Compound, Space group, Case, Method, Remark, Highest optical phonon frequency at Γ [cm^-1]
rocksaline MoMgN2, -, under 6 GPa pressure, DFT-PBEsol, without LO-TO splitting, 801
Y3As2, "R-3m, No. 166", -, DFT-HSE06, without LO-TO splitting, 208